Simulation summary

At the rev-vdW-DF2//r²SCAN+rVV10 level, (1,3-cyclohexadiene)(p-cymene)ruthenium adsorbed on amorphous SiO₂ surface with an OH density of 4.1 nm⁻² (cell footprint 1.45 nm²) (remark: not checked against measurements; one patch of a glass that a learned potential made; the slab has a lower form) shows an adsorption energy for molecular (undissociated) adsorption, negative if favorable of -1.12 eV.

According to optB88-vdW//r²SCAN+rVV10, bis(cyclopentadienyl)dimethylhafnium adsorbed on a full inhibitor layer of butylphosphonic acid (bound by BuPO3H2 → PC4H10O3* + ½ H2; 5.4 per nm²), less one molecule per cell, on pristine W(110) (cell footprint 1.48 nm²) (remark: not checked against measurements; its electronic state is in doubt; the reference layer relaxed to a lower form) has an adsorption energy for molecular (undissociated) adsorption, negative if favorable of -0.67 eV.

At the rev-vdW-DF2//r²SCAN+rVV10 level, MoOF4 adsorbed on beta-Si₃N₄ (0001) with 6.0 OH and 6.0 NH groups per nm² (cell footprint 1.50 nm²) (remark: not checked against measurements; includes a surface proton's move; the slab has a lower form) shows an adsorption energy for molecular (undissociated) adsorption, negative if favorable of -0.94 eV.

At the r²SCAN+rVV10 level, tetrakis(ethylmethylamido)hafnium adsorbed on a full inhibitor layer of acetic acid (bound by AcOH → C2H3O2* + ½ H2; 7.6 per nm²) on pristine Ru(0001) (cell footprint 1.57 nm²) (remark: not checked against measurements; the inhibitors move aside, over an unknown barrier) shows an adsorption energy for molecular (undissociated) adsorption, negative if favorable of -0.72 eV.

At the optB88-vdW//r²SCAN+rVV10 level, tricarbonyl(trimethylenemethane)ruthenium adsorbed on a full inhibitor layer of bis(dimethylamino)dimethylsilane (bound by SiMe2(NMe2)2 + H* → SiC4H12N* + C2H7N; 1.8 per nm²) on amorphous Al₂O₃ surface with an OH density of 7.2 nm⁻² (cell footprint 1.11 nm²) (remark: not checked against measurements; one patch of a glass that a learned potential made; the slab has a lower form) shows an adsorption energy for molecular (undissociated) adsorption, negative if favorable of -0.72 eV.